DFT results

DFT (PBEsol) run on PtRu₂Sc₃ (No. 123) finished: elastic modulus C33 = 258.3 GPa, elastic modulus C44 = 57.12 GPa, νH = 0.324, vL (polycrystal) = 5.157 km/s, vt (polycrystal) = 2.631 km/s, θD^el = 346.5 K